Simulation summary

Q: What does TASK give for a Si vacancy with added H near the interface of SiO2 on the polar faces of 4H-SiC (3.2 Å into the 4H-SiC from its (0001) silicon-face interface with SiO$_2$ (interface 1)) (remark: one site in one model; a metastable level in HSE06; a broken-symmetry spin state; the same calculation in HSE06 missed its lab check)?
A: The trap energy E$_T$ − E$_V$ for the 0/-1 transition, with E$_V$ of 4H-SiC is 1.03 eV.